[ωB97M-V/SMD//B3LYP-D4] the aqueous oxidation of the Si-Si bond of SiH2(NH2)-SiH3 (a cluster model of silicon-rich nitride) by H2O2, 3 further explicit waters, etchant at 1 mol/L, multistep oxidation (remark: this method missed its lab check; no saddle was found, so a constrained structure stands in for it): electronic energy of the first transition state relative to the separated reactants (Si-O forms) = 0.5 kJ/mol